Computed values

amorphous mixed oxide of indium, gallium and zinc in the atomic proportions 1:1:2, O atom (neighbours Ga at 1.84 Å (which has 4 O), Zn at 1.91 Å (4 O), Zn at 1.93 Å (4 O)), defect-free, quenched sample 5, 1 eV broadening, energy scale calibrated to ZnO's measured peak / LAK with a full core hole on r2SCAN geometries (remark: such values missed their lab check; a learned potential made the glass) / onset of the O K-edge absorption (where the cross-section reaches 0.25 Mb): 532.05 eV / centroid of the O K-edge absorption (over 528 to 548 eV): 538.53 eV / peak energy of the O K-edge absorption (the only peak): 536.4 eV